* gallium mononitride (GaN), vacancy–Mg defect pair (V_{N}–Mg_{Ga}), total magnetic moment 0 μB for q = +2 and 1 μB for q = +1: HISS (remark: one charge is never the lowest (negative U); this method missed its lab check) (2+/1+) double donor level above the valence band 1.27 eV, (2+/1+) double donor level below the conduction band 2.79 eV